Simulation summary

PBEsol ΔSCF on r²SCAN+rVV10 geometries gives a surface Hf atom (bonded to 5 O, and to Cl of the adsorbate; 0.9 Å below the adsorbate-free surface's top heavy atom; Hf-O 1.97 to 2.45 Å, Hf-adsorbate Cl 2.76 Å; one of 2 alike) beside reacted Si2Cl6 (split into Cl4Si2 (on O) and 2 × Cl (on Hf)) on clean m-HfO₂(001) (at a coverage of 0.95/nm²) (remark: its lab check passed, but had no case like this; the surface is metastable, as it has a lower form; its calibration, in a metal, may not carry over; other products may be lower; less sure for a transition metal in a compound) a Hf 4f7/2 binding energy (referenced to the vacuum level of the adsorbate-free surface, calibrated to one measured line) of 21.49 eV.